Formula	Case	Theory	Remark	Result
the reaction SiH3N(CH3)2* → SiH2N(CH3)2* + H* on Si-terminated TaSi2(10-12) precovered with 17.7 Ta per nm²	1.53 nm² cell	harmonic transition-state theory on r²SCAN+rVV10//rev-vdW-DF2	the same calculation in rev-vdW-DF2 missed its lab check on clean surfaces' barriers; the layer has a lower arrangement that the search missed; may be too fast, as any rise to the separated fragments isn't counted	log10 of the reaction probability per collision from the gas (300 °C) 0.0
dissociation of adsorbed HCHO into adsorbed HCO and H on Rh(111) at an EtCp precoverage of 1.9 nm⁻²	1.57 nm² surface supercell	harmonic transition-state theory on r²SCAN+rVV10//rev-vdW-DF2	the same calculation in rev-vdW-DF2 missed its lab check on clean surfaces' barriers; any barrier to entering the layer is left out; the slab's lower magnetic state isn't used	log10 of the reaction probability per collision from the gas (300 °C, if the layer doesn't block it) 0.0
the reaction H2* → 2 H* on Ir(211) precovered with 9.1 O per nm²	1.09 nm² cell	harmonic transition-state theory on optB88-vdW//rev-vdW-DF2	the same calculation in rev-vdW-DF2 missed its lab check on clean surfaces' barriers; the layer has a lower arrangement that the search missed; the search may have missed a lower arrangement of the layer; the saddle is mainly another motion than the bond's breaking	log10 of the reaction probability per collision from the gas (300 °C, if the layer doesn't block it) -1.2
CH3OH(ads) → CH2OH(ads) + H(ads) on acetylacetonate-covered Mo(110) (2.3 ligands/nm²)	1.75 nm² cell, acac: acetylacetonate	harmonic transition-state theory on RPBE//rev-vdW-DF2	the layer has a lower arrangement that the search missed; the barrier may be too high, as the path starts above the reactants' lowest state; any barrier to entering the layer is left out	log10 of the reaction probability per collision from the gas (300 °C, if the layer doesn't block it) -14.7
the reaction Si3H8* → SiH3SiHSiH3* + H* on Si-terminated C54-TiSi2(111) precovered with 15.4 F per nm²	1.36 nm² cell	harmonic transition-state theory on optB88-vdW//rev-vdW-DF2	the same calculation in rev-vdW-DF2 missed its lab check on clean surfaces' barriers; the layer has a lower arrangement that the search missed; the surface itself rearranges; counts from the reactant's rearranged layer; the top may be too high, as its layer is in a higher form than the reactant's; may include a further rebuilding of the surface	log10 of the reaction probability per collision from the gas (300 °C, if the layer doesn't block it) -20.7
the reaction Co(CO)3(NO)* → Co(CO)2(NO)* + CO* on Si-terminated CoSi2(111) precovered with 2.7 N(CH3)2 per nm²	1.12 nm² cell	harmonic transition-state theory on r²SCAN+rVV10//rev-vdW-DF2	the same calculation in rev-vdW-DF2 missed its lab check on clean surfaces' barriers; any barrier to entering the layer is left out; DFT didn't follow the whole path; may be too fast, as any rise to the separated fragments isn't counted	log10 of the reaction probability per collision from the gas (300 °C, if the layer doesn't block it) -3.5
the reaction Ru(Me-amd)2(CO)2* → Ru(Me-amd)(CO)2* + Me-amd* on Al-terminated RuAl(100) precovered with 13.6 H per nm²	1.61 nm² cell, Me-amd: N,N'-dimethylacetamidinate	harmonic transition-state theory on RPBE//rev-vdW-DF2	the barrier may be far too high, as the path may not begin at the reactant's lowest pose; any barrier to entering the layer is left out; DFT didn't follow the whole path; may be too fast, as any rise to the separated fragments isn't counted	log10 of the reaction probability per collision from the gas (300 °C, if the layer doesn't block it) -11.2
reaction Ru(MeCp)2* → Ru(cyclo[C(CH2)CHCHCHCH])(MeCp)* + H* on Ru(0001) precovered with 7.5 CO per nm²	1.59 nm² surface supercell	harmonic transition-state theory on rev-vdW-DF2	this method missed its lab check on clean surfaces' barriers; any barrier to entering the layer is left out; may be too fast, as any rise to the separated fragments isn't counted	log10 of the reaction probability per collision from the gas (300 °C, if the layer doesn't block it) 0.0